DFT results

Calculations on Ru at the fcc Ir Σ5 (210)[001] symmetric tilt GB (areal solute density 1/0.83 nm⁻²) with r²SCAN (remark: not checked against measurements; the fracture surfaces are metastable) yield an energy change on moving the solute from a substitutional site in bulk Ir to its most stable site on either fracture surface of -0.04 eV.